Computed values

r2SCAN+rVV10 run on wurtzite-type Al0.67Sc0.33N(0001) capacitor with Ti-terminated TiN(111) electrodes at zero bias, N = 8 cation planes, zigzag-chain ordered alloy, rock-salt TiN electrodes strained to the film, abrupt, single domain, Pt monolayer in place of the first-plane electrode metal at the top interface, polarization pointing toward the bottom interface (remark: the same calculation in HSE06 missed its lab check; the electrode is strained by up to 5.6%; an electrode reconstructed) finished: n-type Schottky barrier with polarisation pointing away from the interface = 1.70 eV, electron barrier height for polarization directed toward the interface = 1.73 eV, Φp (P pointing away from the interface) = 1.62 eV, p-type Schottky barrier with polarisation pointing towards the interface = 1.59 eV
ωB97M-V/SMD//B3LYP-D4 run on first intermediate in the aqueous cleavage of the Si-N bond of Si(NH2)3-N(SiH3)2 (a cluster model of silicon nitride) by H2O2 (keeping its O-O bond), 3 further explicit waters, etchant at 1 mol/L, associative path; at this point: adduct finished: Wiberg bond order (WBO) of the silicon–nitrogen bond to the leaving group = 0.62, IAO atomic charge at the Si centre = 1.70 e, IAO atomic charge on the departing N atom = -1.33 e, WBI of the newly formed Si–O bond = 0.51
r2SCAN meta-GGA run on Cl diffusion along the Σ5 (310)[001] symmetric tilt grain boundary in fcc Ag (remark: this method missed its lab check) finished: activation energy for diffusion along [001] (including any defect formation energy) = 0.63 eV, activation energy for diffusion along [1-30] (including any defect formation energy) = 0.86 eV, activation energy in the easiest direction minus the bulk value = -0.52 eV, Qgb − Qv + E_seg (minimum over directions, E_seg < 0 for segregation) = -1.17 eV
PW6B95-D3(BJ)//ωB97X-D3(BJ) run on gas-phase oxidative addition Rh(C2H4)2(acac) + H2S -> RhH(C2H4)2(acac)(SH) (acac = acetylacetonate), acac: acetylacetonate (remark: the same calculation in ωB97M-V missed its lab check on transition metals' reaction enthalpies) finished: enthalpy of reaction at 298 K = 21.0 kJ mol⁻¹